First-principles data

| crystal | space group | case | theory | remark | result |
|---|---|---|---|---|---|
| Hg$_{2}$YNaS$_{4}$ | C2/m | - | r²SCAN | - | modulus of rigidity 16 GPa; E 41 GPa |
| CuCdOCl | R3m | - | r²SCAN | - | volumetric mass density 5.06 g/cm^3; atomization energy per atom 3.18 eV/atom |
| PdCu3N | Pm-3m | - | r²SCAN | - | magnetic moment per atom 0.00 Bohr magnetons per atom |
| layered hexagonal MoMgN$_{2}$ | - | - | r²SCAN | - | theoretical E$_{g}$ (direct) 1.79 eV |
| SrEu2Cl6 | P-3 | - | r²SCAN | - | theoretical E$_{g}$ 1.24 eV |
| Hf(AsO4)Cl | P-1 | - | r²SCAN | - | volumetric mass density 4.94 g/cm^3; formation energy ΔE$_{cp}$ relative to the most competing phases 28 meV atom⁻¹; atomization energy per atom 5.37 eV/atom |
| Mn4As2Te | R-3m | transition: Néel | r2SCAN+rVV10 fit to orders | - | paramagnetic Curie temperature θ$_{p}$ by total-energy mapping of magnetic orders -1525 K; magnon bandwidth W from a fit to the energies of magnetic configurations 122 meV; magnon speed from a fit to the energies of magnetic configurations 24.4 km/s |
| TcMnBa$_{2}$O$_{6}$ | P-3m1 | double counting: following, kelvin: 600 | PBEsol+DMFT at 600 K | - | smaller of the magnetic-ion shares of the valence and conduction band edge states in DMFT, taken as 0 when no gap exists or a wide band sets it 56 % |
| thallium(III) phosphate (TlPO$_{4}$) | Cmcm | - | r²SCAN | - | volumetric mass density 6.31 g/cm^3; formation energy ΔE$_{cp}$ relative to the most competing phases -60 meV atom⁻¹; atomization energy per atom 4.57 eV/atom |
| AlMgCsF$_{6}$ | Imma | - | r²SCAN | - | cell volume per atom 14.1 Å³ per atom |
| Ti$_{3}$LiO$_{5}$ | Cm | element: Li | r²SCAN | - | average Li intercalation voltage 1.25 V |
| RuAsTe | P2$_{1}$/c | - | HSE06 | - | theoretical E$_{g}$ 1.64 eV |
| NaTe$_{3}$ | P-3c1 | - | r2SCAN+rVV10 | the crystal is unstable | energy liberated on incorporation of O$_{2}$ 4.18 eV per molecule |
| Mg$_{4}$BaSiAs$_{2}$ | P6$_{3}$/mmc | - | HSE06 | - | theoretical E$_{g}$ 1.10 eV |
| Ta2VO6 | P42/mnm | - | r2SCAN+U | - | volumetric mass density 8.09 g/cm^3; formation energy ΔE$_{cp}$ relative to the most competing phases -60 meV atom⁻¹ |
| Ni$_{8}$Ta | I4/mmm | - | r²SCAN | - | magnetic moment per atom 0.28 Bohr magnetons per atom |
| TcMnI$_{6}$ | R3 | - | r2SCAN+U+rVV10 | - | formation energy -0.46 eV/atom |
| UK$_{2}$Cl$_{6}$ | I4/mmm | - | r2SCAN+rVV10 | the magnetic order is undecided | largest atom-resolved magnetic moment 1.89 μ_B; magnetisation μ$_{0M}$ 0.00 T; FM stabilisation energy against the most favourable competing order 0.0 meV per magnetic atom |
| Tl$_{2}$CsF$_{3}$ | P-3m1 | - | HSE06 | - | theoretical E$_{g}$ 4.14 eV |
| SnMnSr$_{3}$O$_{7}$ | I4mm | - | r2SCAN+U | - | theoretical E$_{g}$ 0.72 eV |
| ZrHf$_{6}$Sc$_{2}$ | Cmcm | - | r²SCAN | - | formation energy 0.01 eV/atom |
| lithium orthoplumbate (Li$_{4}$PbO$_{4}$) | Cmcm | - | PBE | - | formation energy -1.60 eV/atom |
| KHgInO3 | P-1 | - | r²SCAN | - | cell volume per atom 16.3 Å³ per atom |
| CsFe4As4 | Cmmm | - | r²SCAN | - | volumetric mass density 4.60 g/cm^3; formation energy ΔE$_{cp}$ relative to the most competing phases 51 meV atom⁻¹; atomization energy per atom 3.65 eV/atom; DOS at E$_{F}$ 0.22 per eV per atom |